DFT results

crystal & system & method & ²⁷Al C$_Q$ [MHz] & ∫(ρ↑ − ρ↓) dV over the atom's Voronoi cell [electrons] \\
\hline
wurtzite AlN & Cr dopant on an Al site (CrAl), charge -2, spin 5/2, about C3v symmetry, nucleus: Al with 4 N at 1.82 to 1.91 Å, 3.16 Å from the atom with the most spin, mean of 3 alike & DD-PBE0 on HSE06 geometries & -5.79 & 0.012 \\